Simulation summary

transition-state theory with Eckart tunneling on r²SCAN-D4//ωB97X-D3(BJ) predicts that the gas-phase protolysis Ga(CH3)F2 + HF → GaF3 + CH4 (remark: the same calculation in ωB97M-V missed its lab check on rates) has a log10 of the rate constant in cm³ molecule⁻¹ s⁻¹ (100 °C, high-pressure limit) of -17.3, a log10 of the rate constant in cm³ molecule⁻¹ s⁻¹ (200 °C, high-pressure limit) of -16.4, a log10 of the rate constant in cm³ molecule⁻¹ s⁻¹ (300 °C, high-pressure limit) of -15.8 and a log10 of the rate constant in cm³ molecule⁻¹ s⁻¹ (400 °C, high-pressure limit) of -15.4.